Relaxed structures from a DFT study of interstitial Na near the interface of SiO2 on Si3N4

They can include metastable forms and reference structures, such as a clean host or a free molecule. Learned potentials proposed many of the starting structures, and made any amorphous part.

A periodic cell (H22N162NaO150Si194, net moment 1 μB), relaxed in HSE06:
529
Lattice="11.3 11.3 0 -11.3 11.3 0 0.0291 0.0511 25.4063" pbc="T T T"
Si 1.057 7.924 0
O -4.989 10.101 0.106
O 6.309 10.137 0.142
Si -4.417 8.585 0.228
Si 6.872 8.618 0.239
Si -8.078 9.692 0.29
Si 3.222 9.716 0.325
O -0.776 10.558 0.332
O 10.507 10.57 0.318
N 1.795 17.75 0.34
O -2.276 5.886 0.36
N 1.806 6.46 0.369
N -0.568 7.85 0.444
O -2.3 17.178 0.375
N -0.58 19.148 0.424
Si -1.661 2.245 0.692
Si -1.625 13.506 0.673
O 5.015 5.91 0.792
N -7.101 8.332 0.794
N 4.211 8.36 0.82
O 5.009 17.191 0.781
O -0.211 2.941 0.941
N 1.695 9.238 0.913
O -0.192 14.223 0.939
N 1.683 20.541 0.867
Si 1.156 2.014 1.052
N -7.509 11.107 1.066
N 3.783 11.134 1.101
Si 1.182 13.301 1.059
Si -5.168 16.077 1.061
Si 6.15 16.079 1.083
N -2.987 3.089 1.304
Si 3.47 3.83 1.349
Si -5.781 10.86 1.253
Si 5.517 10.909 1.285
N -2.967 14.358 1.251
Si 3.498 15.123 1.329
Si -1.279 6.598 1.417
Si -1.282 17.902 1.406
N -5.004 12.294 1.561
N 6.278 12.333 1.621
O -8.743 13.833 1.674
O 2.575 13.832 1.683
N -6.208 14.799 1.736
N 5.105 14.802 1.729
N -4.662 7.927 1.81
N 6.637 7.949 1.827
N -2.01 12.143 1.822
N 9.269 12.158 1.815
Si -0.646 11.096 1.891
Si 10.627 11.118 1.875
N -0.084 5.501 2.024
Si 1.536 6.122 1.993
Si -3.504 12.862 2.038
N -0.089 16.795 2
Si 1.534 17.421 1.964
Si 7.787 12.889 2.081
N 0.684 0.87 2.201
N 0.7 12.163 2.215
N 2.726 16.254 2.335
N 2.731 4.968 2.364
N -4.173 5.268 2.432
Si -6.256 8.374 2.352
Si 5.051 8.417 2.379
N -4.19 16.545 2.439
Si 1.332 9.156 2.613
Si 1.308 20.476 2.564
Si -5.781 13.38 2.651
Si 5.532 13.447 2.731
Si -3.209 15.159 2.742
Si -3.249 3.883 2.816
N -6.077 10.013 2.77
N 5.226 10.054 2.801
N -0.31 21.06 2.843
N -2.137 7.104 2.897
N -0.291 9.742 2.867
Si -7.53 10.965 2.859
Si 3.771 11.011 2.897
Si -3.896 18.218 2.948
N -2.15 18.386 2.895
H -1.024 20.347 2.941
Si -3.891 6.908 2.955
H -1.01 9.034 2.968
N 1.53 7.503 3.132
N 1.472 18.827 3.069
N -4.225 13.83 3.362
N 7.089 13.833 3.419
Si -0.305 4.607 3.482
H 3.488 7.132 3.522
N -8.909 10.157 3.501
N 2.406 10.164 3.531
Si -0.306 15.911 3.456
H 3.633 18.151 3.457
N -6.962 12.494 3.581
N 4.321 12.557 3.64
N -6.892 7.46 3.67
N 4.418 7.485 3.689
N 0.882 14.712 3.734
N -1.801 15.142 3.727
Si 0.715 1.686 3.812
N 0.896 3.416 3.752
N -1.8 3.84 3.759
Si 0.721 12.979 3.826
Si 2.387 15.526 3.844
Si 2.408 4.237 3.873
H -1.547 1.915 4.117
H -1.559 13.157 4.083
Na -5.526 15.719 4.332
N -0.832 1.274 4.427
N -0.825 12.566 4.436
Si -1.632 6.717 4.536
Si -1.656 18.001 4.536
N 6.806 7.347 4.572
N -4.476 7.386 4.567
N -0.148 17.287 4.64
N -0.133 5.98 4.658
N 2.406 16.952 4.725
Si 1.343 18.21 4.719
Si 1.379 6.845 4.79
N -7.716 14.786 4.831
N 2.432 5.574 4.864
N -9.324 12.43 4.859
N 1.97 12.431 4.898
Si -7.751 13.127 5.034
N 3.435 14.817 4.991
N -2.87 5.565 5.091
Si -6.058 7.201 5.148
Si -9.406 10.71 5.086
Si 1.897 10.707 5.112
Si 3.532 13.154 5.109
N -2.894 16.83 5.111
Si 5.218 7.242 5.184
H -3.804 13.639 5.188
H 7.425 13.754 5.206
Si -2.281 4.036 5.472
Si -2.26 15.303 5.451
N 0.328 10.412 5.677
N 0.325 21.722 5.662
N -2.032 7.782 5.842
Si -1.014 11.607 5.78
Si 10.277 11.611 5.767
N -2.05 19.065 5.84
Si -3.516 6.859 5.911
N -3.212 13.983 5.945
Si -3.527 18.141 5.93
N 4.884 5.681 6.013
N 8.06 14.017 5.968
Si 3.308 16.284 5.955
N 4.867 16.962 6.008
Si 3.364 4.813 6.115
N 1.846 7.701 6.238
N -8.237 10.145 6.234
N 1.858 18.992 6.198
N 3.064 10.138 6.259
N -2.379 10.685 6.27
N 8.915 10.677 6.262
H -0.499 5.048 6.423
H -5.765 10.665 6.423
H 5.544 10.67 6.427
H -0.459 16.312 6.365
N -6.241 8.273 6.534
N 5.05 8.289 6.577
N -7.134 12.84 6.624
N -1.126 15.605 6.648
N -1.183 4.354 6.697
N 4.174 12.83 6.688
Si -7.946 8.528 6.785
Si 3.335 8.52 6.828
Si -2.008 9.09 6.892
Si -2.013 20.383 6.887
Si 4.274 11.128 6.982
Si -7.032 11.153 6.963
N -0.585 0.857 7.305
N -0.566 12.156 7.313
N 2.202 5.191 7.436
N -4.303 6.564 7.382
Si 0.354 10.643 7.383
N 2.285 16.47 7.365
Si -5.51 16.576 7.446
Si 5.79 16.579 7.425
N -4.3 17.868 7.408
Si 0.348 21.951 7.37
Si -3.832 13.788 7.548
Si 7.457 13.791 7.555
N 6.055 14.849 7.647
N -5.19 14.871 7.617
N -3.609 9.167 7.727
N 7.688 9.165 7.731
Si -3.326 10.904 7.745
Si 7.976 10.899 7.741
Si 1.835 18.095 7.732
Si 1.801 6.802 7.777
Si -4.98 8.148 7.836
Si 6.324 8.14 7.866
N -4.499 12.178 7.884
N 6.787 12.169 7.912
Si -6.75 14.023 7.949
N -0.545 20.586 7.934
N -0.551 9.297 7.956
N -9.686 11.528 8.134
N 1.63 11.514 8.143
Si 4.675 13.849 8.087
Si -1.043 15.095 8.242
N 0.516 3.174 8.299
Si -1.096 3.822 8.28
N 0.59 14.462 8.267
N 3.166 18.998 8.312
Si 0.507 1.509 8.408
N 3.152 7.695 8.352
Si 0.53 12.799 8.412
N -2.4 2.719 8.523
N -2.362 14.015 8.495
Si 1.96 15.369 8.627
Si 1.88 4.086 8.676
N 4.208 10.847 8.707
N -7.101 10.883 8.685
N 4.909 16.86 8.843
N 4.906 5.542 8.865
N -8.144 14.373 8.899
N 3.268 14.394 8.88
N 0.587 18.256 8.926
N 0.557 6.98 8.978
N -2.437 11.172 9.19
N 8.867 11.164 9.182
Si 5.659 11.672 9.237
Si -5.663 11.759 9.196
Si 0.219 8.63 9.318
Si 0.241 19.911 9.285
Si -6.999 7.034 9.431
N -5.69 8.177 9.445
Si -8.715 10.991 9.422
Si 2.586 10.979 9.439
Si 4.288 7.011 9.454
N 5.612 8.144 9.472
N -1.129 4.895 9.618
Si -1.893 12.764 9.579
Si 9.397 12.758 9.586
N -6.23 13.253 9.623
N -1.076 16.169 9.576
H -6.028 16.274 9.62
H 5.279 16.303 9.603
N 5.092 13.162 9.706
N 1.686 20.859 9.849
N 1.679 9.566 9.874
N -0.224 1.256 9.969
N -0.214 12.571 9.968
H -1.921 16.137 10.126
N 1.646 4.839 10.215
H -1.973 4.87 10.168
Si 0.205 5.769 10.232
N 1.713 16.142 10.155
Si 0.25 17.05 10.191
N 6.461 10.647 10.296
N -4.876 10.718 10.28
Si -7.745 13.608 10.392
Si 3.564 13.604 10.414
Si -3.283 11.215 10.669
Si 8.047 11.175 10.674
N -8.893 12.286 10.674
N 2.405 12.307 10.668
Si 5.861 9.14 10.847
Si -5.45 9.193 10.815
N -0.409 8.719 10.909
N -0.396 19.983 10.876
N 3.839 6.491 11.041
H -2.516 7.083 11.048
N -2.863 12.906 10.97
N 8.431 12.871 10.981
N 3.867 17.807 11.021
H -2.501 18.342 11.029
Si 2.934 16.334 11.34
Si 0.654 0.857 11.363
Si 2.891 5.023 11.367
Si 0.647 12.169 11.372
Si 1.172 20.517 11.448
Si 1.168 9.228 11.474
N -7.656 14.782 11.711
N 3.673 14.787 11.704
Si -1.344 7.578 11.781
N -0.129 17.558 11.827
Si -1.326 18.841 11.756
N -0.162 6.286 11.867
O 7.044 8.745 11.921
O -4.262 8.787 11.885
N -6.836 9.192 11.9
N 4.466 9.172 11.915
N -2.614 10.786 12.219
N 8.706 10.752 12.226
Si 3.752 7.638 12.319
Si -7.533 7.653 12.302
N -10.361 10.673 12.268
N 0.953 10.694 12.281
N 2.028 8.03 12.409
N 2.038 19.322 12.385
Si -2.228 12.492 12.481
Si 9.083 12.464 12.487
N -0.516 1.59 12.589
N -0.52 12.904 12.591
O 2.214 5.437 12.8
O 2.239 16.727 12.767
Si 1.135 6.637 12.946
O -5.707 16.045 12.928
O 5.602 16.051 12.929
Si 1.157 17.924 12.92
Si 7.438 9.939 12.996
Si -3.871 9.957 12.987
N -5.221 11.078 13.03
N 6.089 11.063 13.029
Si -6.788 14.842 13.243
Si 4.53 14.843 13.248
N -1.704 8.209 13.327
Si 4.615 10.242 13.314
Si -6.695 10.256 13.305
N -1.69 19.465 13.309
H -1.148 9.034 13.522
O -8.044 11.131 13.514
O 3.272 11.129 13.522
H -1.123 20.281 13.509
O -5.902 13.553 13.587
O 5.416 13.551 13.585
N -6.641 7.069 13.739
O 8.043 12.934 13.668
O -3.27 12.961 13.662
N 4.652 7.058 13.752
Si -9.602 10.747 13.787
Si 1.71 10.76 13.8
Si -5.289 5.98 13.901
O -3.847 6.776 13.877
Si 6.51 12.447 13.949
Si -4.799 12.462 13.948
Si -5.297 17.266 13.906
O -3.849 18.055 13.884
Si 0.112 1.88 14.127
Si 0.11 13.192 14.13
O 1.176 3.083 14.195
O 1.174 14.397 14.201
O 0.823 6.91 14.525
Si -2.9 7.966 14.52
O 0.84 18.188 14.499
Si -2.889 19.241 14.508
O 3.588 3.742 14.609
N 7.574 9.443 14.644
N -3.743 9.462 14.639
O -10.377 11.867 14.617
O 0.932 11.885 14.62
O 3.595 15.036 14.605
O 1.519 9.447 14.689
O 1.515 20.728 14.669
N 4.855 9.548 14.897
N -6.458 9.559 14.89
O -1.051 2.152 15.194
Si -6.782 7.929 15.232
Si 4.52 7.922 15.242
O -1.055 13.454 15.196
O -5.093 5.179 15.307
O -5.102 16.466 15.314
Si 2.237 3.294 15.413
Si 2.243 14.596 15.415
Si 1.533 19.324 15.445
Si 1.533 8.04 15.463
O -4.913 11.848 15.463
O 6.395 11.833 15.462
Si -5.024 10.21 15.618
Si 6.292 10.194 15.623
O 3.05 7.64 15.829
O 3.051 18.931 15.817
O -2.185 19.057 15.949
O -2.202 7.774 15.961
O -8.88 13.181 16.244
O 2.425 13.183 16.245
O -5.671 7.406 16.321
O 5.631 7.399 16.329
O 1.519 4.368 16.449
O 1.533 15.67 16.456
Si -4.969 5.979 16.701
Si -4.967 17.27 16.703
Si -1.058 1.986 16.792
O -0.803 5.804 16.831
Si -1.057 13.285 16.794
O -0.792 17.097 16.829
O 0.829 8.251 16.892
O 0.826 19.543 16.872
Si -2.007 6.8 17.232
O -5.144 9.975 17.23
O 6.17 9.965 17.235
O -2.54 12.836 17.174
O 8.759 12.829 17.166
Si -2 18.09 17.225
O 0.093 0.973 17.275
O -3.482 6.111 17.335
O 0.094 12.27 17.271
O -3.474 17.4 17.325
Si 0.201 4.668 17.389
Si -9.603 12.2 17.369
Si 1.699 12.203 17.37
Si 0.211 15.964 17.392
O -0.736 3.372 17.515
O -9.331 10.577 17.485
O 1.974 10.582 17.491
O -0.723 14.668 17.517
O -5.817 16.421 17.74
O 5.477 16.419 17.727
Si 1.228 9.261 18.107
Si 1.223 20.55 18.091
O -6.601 14.088 18.381
O 4.699 14.083 18.368
Si 7.983 13.079 18.547
Si -5.456 10.767 18.614
Si 5.847 10.763 18.613
Si -3.317 13.081 18.556
O -4.01 14.544 18.597
O 7.289 14.543 18.579
O -1.641 18.81 18.647
O -1.639 7.518 18.653
O -0.197 9.702 18.746
O -4.453 11.995 18.719
O 6.845 11.995 18.718
O -9.022 12.87 18.729
O 2.279 12.872 18.729
Si -5.484 15.207 18.733
Si 5.815 15.203 18.718
O -0.201 20.991 18.732
O -6.909 11.459 18.764
O 4.392 11.454 18.754
O 0.589 5.08 18.889
O 0.59 16.376 18.893
Si -7.46 12.939 19.131
Si 3.844 12.935 19.124
O 2.106 8.411 19.203
O 2.099 19.691 19.181
Si -1.316 8.844 19.545
Si -1.318 20.138 19.537
O -2.244 12.79 19.721
O 9.055 12.791 19.713
O -2.73 9.578 19.778
O 8.566 9.57 19.775
O -5.256 9.827 19.925
O 6.043 9.829 19.929
O 3.846 6.569 20.213
O -5.55 15.926 20.171
O 5.749 15.916 20.159
O 3.842 17.854 20.199
Si 0.743 4.963 20.487
Si 2.51 7.47 20.479
Si 0.745 16.253 20.491
Si 2.508 18.757 20.461
O 1.847 3.807 20.721
O -7.37 13.405 20.673
O 3.939 13.399 20.667
O 1.849 15.095 20.719
O 1.319 6.433 20.909
Si -3.925 9.831 20.855
Si 7.375 9.833 20.855
O 1.32 17.724 20.909
O -0.695 20.031 21.045
Si 4.846 5.61 21.076
O -0.694 8.734 21.053
Si 4.846 16.9 21.065
Si -2.328 12.274 21.25
Si 8.974 12.277 21.242
O -0.639 4.536 21.28
O -0.634 15.825 21.288
Si 3.141 3.24 21.505
O -3.632 11.311 21.502
O 7.671 11.313 21.497
Si 3.145 14.529 21.5
O -1.061 11.346 21.62
O 10.24 11.345 21.61
O 2.875 8.441 21.735
O 2.874 19.737 21.708
O 4.003 15.829 21.947
O 4.001 4.539 21.955
O -5.495 6.515 21.962
O 5.8 6.522 21.982
O -4.025 8.692 22.003
O 7.273 8.698 22.01
O -2.329 13.689 22.045
O 8.974 13.693 22.034
Si -0.461 9.94 22.141
Si -0.464 21.239 22.131
Si -1.248 3.54 22.449
O 1.116 10.245 22.379
O 1.114 21.54 22.365
Si -1.244 14.832 22.456
O 2.673 13.744 22.806
O -8.626 13.762 22.816
Si -4.477 7.377 22.86
Si 6.816 7.392 22.874
O -0.001 2.677 22.984
Si 2.186 9.193 22.978
O -0.005 13.963 23.001
Si 2.183 20.48 22.953
O -3.198 6.464 23.269
O -3.207 17.771 23.284
O -1.164 9.441 23.503
O -1.172 20.74 23.492
Si 1.414 2.933 23.676
O -1.956 4.315 23.685
Si 1.421 14.218 23.676
O -1.957 15.615 23.69
O 1.46 15.895 23.745
O 1.461 4.61 23.763
O 1.28 8.136 23.816
O 1.273 19.421 23.784
O 3.678 6.535 24.023
O -8.081 9.796 24.048
O 3.68 17.816 24.002
O 3.213 9.817 24.08
Si -2.952 5.348 24.432
N -5.175 7.747 24.38
N 6.117 7.774 24.394
Si -2.956 16.646 24.432
Si 2.543 5.495 24.6
Si 2.544 16.78 24.579
H -1.712 13.068 24.71
H 9.542 13.123 24.723
O 1.505 1.877 24.901
O 1.523 13.165 24.906
O -4.358 4.746 25.02
O -4.366 16.036 25.015
Si -6.583 7.131 25.121
Si 4.712 7.157 25.14
Si -1.327 9.243 25.092
Si -1.338 20.554 25.082
O 3.362 4.235 25.207
O 3.356 15.514 25.186
O -2.845 8.861 25.357
O 8.445 8.872 25.359
Si 1.077 19.267 25.375
